orthorhombic PdAg5 [Cmmm], (100) surface plane, 8.1-Å-thick slab by HSE06 -> electron work function 4.30 eV
Sc2O, (101) surface slab, ~12 Å thick, outermost Sc replaced by Ga by PBEsol -> electron work function 3.42 eV
TiCo2NiSi2 [Pmn21], (100) surface, 5.4 Å film by LDA -> electron work function 4.81 eV
Be6NiZn [R-3m], (11-20) surface, 3.7 Å film by HSE06 -> electron work function 4.99 eV
GaGe2Bi, (110) surface slab, ~8 Å thick, outermost Bi replaced by Sb by HSEsol+SOC (remark: doubtful: this k-mesh is coarse for a metal) -> electron work function 4.54 eV
Pt2Ni5 [C2/m], (100) surface, 7.9 Å film by HSE06 (remark: doubtful) -> electron work function 4.62 eV
monoclinic Pd2Au2Ag3 [C2/m], (110) surface plane, 7.3-Å-thick slab by optB88-vdW -> electron work function 5.21 eV
CoPt2Al4 [R-3m], (0001) surface, 13.5 Å film by r²SCAN+rVV10 (remark: doubtful) -> electron work function 4.39 eV